* rutile SnO2 in P42/mnm: LC-ωPBE computed band-gap energy 8.43 eV [measured: band gap 3.6 eV (bulk)]
* RuInNaH6 in No. 149: HSE06 hybrid DFT computed band-gap energy 3.27 eV
* Cu3InC in Pm-3m: HSE06 hybrid DFT computed band-gap energy 0.00 eV
* AlGaIn3As5 in No. 8: HSE06 hybrid DFT computed band-gap energy 0.88 eV
* Ba2Cd3Ag in R-3m: DFT (PBEsol) computed band-gap energy 0.00 eV
* BiCdBaH in No. 156: r2SCAN-L computed band-gap energy 0.56 eV
* Zn2CaSrTe2O10 in No. 5: mBJ computed band-gap energy 3.71 eV
* AlBP2 in P3m1, at 10 GPa: HSE06 hybrid DFT computed band-gap energy 0.95 eV
* Cu3Ag in No. 47: WC computed band-gap energy 0.00 eV
* Cd3N2 in No. 167: HSE06 hybrid DFT computed band-gap energy 0.00 eV
* SnCdCuAgSeS3 in No. 1, -1.5% biaxial strain in the (010) plane: HISS computed band-gap energy 1.70 eV
* GaAlSb2 in Pmm2: r2SCAN+D4 computed band-gap energy 1.00 eV